DFT results

Formula	Symmetry	System	Method	Remark	Result
Ba2TiO3H	Immm	-	PBEsol+DMFT	-	maximum PM-phase persistent d-shell moment 0.709 μB; max. instantaneous d moment 1.407 μB; QP mass enhancement 2.784
PtNi2In4	R-3m	-	PBEsol	-	volume per atom 19 Å³/atom
Mn3Fe2Co2	R3m	-	optPBE-vdW	-	density of electronic states g(E) within roughly 0.2 eV on either side of the Fermi level 1.525 states/eV per atom
Ru6Cu2IrCo6	Cm	ε_[001] = -1.6%, uniaxial	HSE06	not the ground state	total magnetic moment per atom 1.4 μB per atom